{"compound": "Cs2GeI6", "space_group": "Fm-3m", "system": "-1.2% uniaxial strain along [110]", "method": "SevenNet-0 (machine-learned potential)", "remark": "without LO-TO splitting", "top zone-centre optical mode [cm-1]": 130}